DFT results

## Sc4Y4As4Bi3Sb (space group R3m, #160)
SCAN+rVV10 results
remark: doubtful: it includes the strain energy of another functional's geometry
energy of mixing from ScYAsSb and ScYAsBi in the R3m structure: 0.735 meV/atom

## Sc2Y2As2BiSb (space group Pm)
LDA results
remark: doubtful: it includes the strain energy of another functional's geometry
energy of mixing from ScYAsSb and ScYAsBi in the R3m structure: 1.086 meV/atom